DFT results

r2SCAN+rVV10 run on Ni3Sn-type InNi3, substitutional Pt impurity at the Ni site (Pt(Ni)), 1-in-18 replacement finished: density of states N(E) averaged over approximately E_F ± 0.4 eV = 0.810 states/eV per atom, degree of spin polarisation around E_F = -43.62 %, largest on-site spin moment = 0.388 μ_B
BEEF-vdW run on In5ZnTe8 (C2), neutral F interstitial (F(i)), 28-atom supercell finished: density of states N(E) averaged over approximately E_F ± 0.4 eV = 0.290 states/eV per atom
LDA run on GaZnPd2Sr (I-4m2) finished: density of states N(E) averaged over approximately E_F ± 0.4 eV = 0.432 states/eV per atom
r²SCAN run on W2Y5S12 (C2/m) (remark: doubtful: a missing or small moment may come from starting with too little spin, or none) finished: density of states N(E) averaged over approximately E_F ± 0.4 eV = 0.269 states/eV per atom
PBEsol run on Ni2AuAl5 (P2) finished: density of states N(E) averaged over approximately E_F ± 0.4 eV = 0.315 states/eV per atom
HSE06 run on InMg2N (R-3m), neutral Mg on the In site (Mg(In)), 28-atom supercell finished: density of states N(E) averaged over approximately E_F ± 0.4 eV = 0.204 states/eV per atom
HISS run on Ga4Rh3 (R-3m) finished: density of states N(E) averaged over approximately E_F ± 0.4 eV = 0.339 states/eV per atom
HSE12s run on Zn4Au2Mg3 (C2/m) finished: density of states N(E) averaged over approximately E_F ± 0.4 eV = 0.274 states/eV per atom